Calculated properties

Within DFT-r2SCAN, a (100)-oriented MgPd₈ surface in No. 139 (4.1 Å thick) is found to have a surface energy per unit area of 1.83 J m⁻².